Computed values

Crystal, System, Functional, Remark, Result
amorphous Si₃N₄ with 4.3×10¹⁴ cm⁻² NH₂ and 4.3×10¹⁴ cm⁻² NH, "reaction NH2* + FC6H4NH2 → C6H5FN* + NH3, supercell area 1.16 nm², p_gas = 10 Pa", transition-state theory on r2SCAN+rVV10, not checked against measurements; its edge-sharing tetrahedra may be unusually reactive; one patch of a glass that a learned potential made; the slab has a lower form; with estimated vibrations, Arrhenius activation energy of desorption of the gaseous product (250 °C) 0.50 eV; log10 of the prefactor of desorption of the gaseous product in s⁻¹ (250 °C) 16.2; log10 of the rate constant of desorption of the gaseous product in s⁻¹ (250 °C) 11.4
amorphous HfO₂ surface bearing 6.7 OH groups per nm², "reaction [C6H6N]* + HfCp2Cl2 → Cl* + [C6H6N]Hf(C5H5)2Cl (HfCp2Cl2 = dichlorobis(cyclopentadienyl)hafnium) at a full inhibitor layer of aniline (bound by aniline + OH* → C6H6N* + H2O; 4.2 per nm²), less one molecule per cell,, supercell area 1.19 nm², p_gas = 10 Pa", transition-state theory on HSE06-D3(BJ)//r2SCAN+rVV10, not checked against measurements; one patch of a glass that a learned potential made; with estimated vibrations, Arrhenius activation energy of desorption of the gaseous product (250 °C) 1.39 eV; log10 of the rate constant of desorption of the gaseous product in s⁻¹ (250 °C) 4.5
amorphous Ta₂O₅ surface bearing 4.7 OH groups per nm², "reaction O-H* + HfCl4 → O-HfCl3* + HCl at a full inhibitor layer of butanethiol (bound by BuSH + OH* → C4H9S* + H2O; 3.1 per nm²), less one molecule per cell,, supercell area 1.27 nm², p_gas = 10 Pa", transition-state theory on rev-vdW-DF2//r2SCAN+rVV10, not checked against measurements; one patch of a glass that a learned potential made; the separated products may be too high; the slab has a lower form; with estimated vibrations, Arrhenius activation energy of desorption of the gaseous product (250 °C) 0.27 eV; log10 of the rate constant of desorption of the gaseous product in s⁻¹ (250 °C) 12.9
"methylated amorphous SiO₂ as a model for SiOCH, with 2.8 Si–CH₃ nm⁻² and 1.4 OH nm⁻²", "reaction O-H* + Ru(EtCp)(dmpd) → O-Ru(EtCp)* + Hdmpd (Ru(EtCp)(dmpd) = (2,4-dimethylpentadienyl)(ethylcyclopentadienyl)ruthenium) at a full inhibitor layer of acetic acid (bound by AcOH + OH* → C2H3O2* + H2O; 0.7 per nm²), supercell area 1.45 nm², p_gas = 10 Pa", transition-state theory on ωB97M-V//r2SCAN+rVV10, not checked against measurements; one patch of a glass that a learned potential made; the slab may have a lower form; with estimated vibrations, Arrhenius activation energy of desorption of the gaseous product (250 °C) 1.21 eV; log10 of the rate constant of desorption of the gaseous product in s⁻¹ (250 °C) 8.0
amorphous Al₂O₃ surface bearing 7.2 OH groups per nm², "reaction [C2H3O2]* + Mo(MeCp)(CO)2(NO) → [C2H3O2]Mo(MeCp)(CO)(NO)* + CO (Mo(MeCp)(CO)2(NO) = dicarbonyl(methylcyclopentadienyl)(nitrosyl)molybdenum) at a full inhibitor layer of acetic acid (bound by AcOH + OH* → C2H3O2* + H2O; 5.4 per nm²), less one molecule per cell,, supercell area 1.11 nm², p_gas = 10 Pa", transition-state theory on optB88-vdW//r2SCAN+rVV10, not checked against measurements; one patch of a glass that a learned potential made; the reference layer relaxed to a lower form; the slab has a lower form; with estimated vibrations, Arrhenius activation energy of desorption of the gaseous product (250 °C) 0.17 eV; log10 of the rate constant of desorption of the gaseous product in s⁻¹ (250 °C) 12.2
OH-terminated a-WO₃ (4.1 OH/nm²) as a model for tungsten native oxide, "reaction O-H* + Hf(OiPr)4 → O-Hf(OiPr)3* + iPrOH (Hf(OiPr)4 = tetraisopropoxohafnium), supercell area 1.46 nm², p_gas = 10 Pa", transition-state theory on ωB97M-V//r2SCAN+rVV10, not checked against measurements; an upper limit; one patch of a glass that a learned potential made; other bonds change too, Arrhenius activation energy of desorption of the gaseous product (250 °C) 1.22 eV; log10 of the rate constant of desorption of the gaseous product in s⁻¹ (250 °C) 6.7
amorphous TiO₂ surface bearing 4.1 OH groups per nm², "reaction O-H* + MoOCl4 → O-MoOCl3* + HCl, supercell area 1.46 nm², p_gas = 10 Pa", transition-state theory on HSE06-D3(BJ)//r2SCAN+rVV10, not checked against measurements; one patch of a glass that a learned potential made; with estimated vibrations, Arrhenius activation energy of desorption of the gaseous product (250 °C) 0.39 eV; log10 of the rate constant of desorption of the gaseous product in s⁻¹ (250 °C) 12.2
bare Cu(111), "reaction C6H9* + H2 → hexyne + H* at a full inhibitor layer of 3-hexyne (bound by hexyne → C6H9* + ½ H2; 2.7 per nm²), 1.48 nm² cell, gas at 10 Pa", transition-state theory on r2SCAN+rVV10, this method missed its lab check on layers' densities and losses, Arrhenius activation energy of desorption of the gaseous product (250 °C) 1.70 eV; log10 of the prefactor of desorption of the gaseous product in s⁻¹ (250 °C) 19.1; log10 of the rate constant of desorption of the gaseous product in s⁻¹ (250 °C) 2.7
"TiN(111) ending in a complete oxygen layer at the would-be nitrogen sites, with every third O atom bonded to H", "reaction O-H* + TiCl4 → O-TiCl3* + HCl, supercell area 0.93 nm², p_gas = 10 Pa", transition-state theory on rev-vdW-DF2//r2SCAN+rVV10, not checked against measurements; a structure isn't fully relaxed, Arrhenius activation energy of desorption of the gaseous product (250 °C) 0.10 eV; log10 of the rate constant of desorption of the gaseous product in s⁻¹ (250 °C) 12.9
amorphous MoO3 with 4.1 OH per nm² (a model of molybdenum's native oxide), "reaction OH* + AcOH → OAc* + H2O (AcOH = acetic acid), 1.46 nm² cell, gas at 10 Pa", transition-state theory on optB88-vdW//r2SCAN+rVV10, not checked against measurements; one patch of a glass that a learned potential made, Arrhenius activation energy of desorption of the gaseous product (250 °C) 0.46 eV; log10 of the rate constant of desorption of the gaseous product in s⁻¹ (250 °C) 12.2
AlN(0001) with 3/4 ML NH₂ and 1/4 ML NH₃ on the top-layer Al atoms, "reaction N-H* + MoO2Br2 → N-MoO2Br* + HBr, supercell area 1.00 nm², p_gas = 10 Pa", transition-state theory on rev-vdW-DF2//r2SCAN+rVV10, not checked against measurements; the adsorbed by-product has given its proton to another atom; the polar slab has an unscreened field, Arrhenius activation energy of desorption of the gaseous product (250 °C) 0.41 eV; log10 of the rate constant of desorption of the gaseous product in s⁻¹ (250 °C) 11.9
"hydroxylated hexagonal La2O3(0001), with 10.0 OH per nm²", "reaction O-H* + SiMe3(NMe2) → O-SiMe3* + HNMe2 (SiMe3(NMe2) = (dimethylamino)trimethylsilane), 1.20 nm² cell, gas at 10 Pa", transition-state theory on ωB97M-V//r2SCAN+rVV10, "not checked against measurements; the slab has a lower form; the surface has many forms, and lower ones may exist", Arrhenius activation energy of desorption of the gaseous product (250 °C) 0.54 eV; log10 of the rate constant of desorption of the gaseous product in s⁻¹ (250 °C) 11.1
clean Mo(110) surface, "reaction [S]* + Mo(CO)6 → [S]Mo(CO)5* + CO at a full inhibitor layer of benzenethiol (bound by PhSH → C6H5* + S* + ½ H2; 2.0 per nm²), supercell area 1.54 nm², p_gas = 10 Pa", transition-state theory on rev-vdW-DF2//r2SCAN+rVV10, not checked against measurements; with estimated vibrations, Arrhenius activation energy of desorption of the gaseous product (250 °C) 1.45 eV; log10 of the rate constant of desorption of the gaseous product in s⁻¹ (250 °C) 5.0
bare W(110), "reaction [C2H6N]* + HfI4 → I* + [C2H6N]HfI3 at a full inhibitor layer of bis(dimethylamino)dimethylsilane (bound by SiMe2(NMe2)2 → SiC4H12N* + C2H6N*; 1.3 per nm²), 1.48 nm² cell, gas at 10 Pa", transition-state theory on r2SCAN+rVV10, not checked against measurements; with estimated vibrations, Arrhenius activation energy of desorption of the gaseous product (250 °C) 0.67 eV; log10 of the prefactor of desorption of the gaseous product in s⁻¹ (250 °C) 19.2; log10 of the rate constant of desorption of the gaseous product in s⁻¹ (250 °C) 12.7
hydroxylated monoclinic ZrO₂(-111) facet bearing 4.5 bridging OH groups per square nanometer, "reaction O-H* + Hf(NO3)4 → O-Hf(NO3)3* + HNO3, supercell area 1.33 nm², p_gas = 10 Pa", transition-state theory on optB88-vdW//r2SCAN+rVV10, not checked against measurements, Arrhenius activation energy of desorption of the gaseous product (250 °C) 0.86 eV; log10 of the rate constant of desorption of the gaseous product in s⁻¹ (250 °C) 10.1